DFT results

When the tetragonal Mg2Y3Ag(110) surface (space group No. 123) (7.8 Å thick layer) is calculated with DFT-PBEsol, the electronic density of states near the Fermi level (within about 0.2 eV) is 1.211 states/eV per atom.

We ran r2SCAN+SOC on the rhombohedral ScZrP2(11-20) surface (space group No. 166) (9.2 Å thick layer) (remark: doubtful: it includes the strain energy of another functional's geometry) and found that its surface energy is 1.6 J/m^2.

When Zn-site In (In_{Zn}) in tetragonal Zr5Zn (space group No. 123) (with 25% indium) is calculated with mBEEF, the electronic density of states near the Fermi level (within about 0.4 eV) is 1.149 states/eV per atom.

When C-site O (O_{C}) in 211 MAX phase V2AlC (1 out of 8) is calculated with LAK (remark: doubtful: it includes the strain energy of another functional's geometry), the substitution energy is -1.9 eV.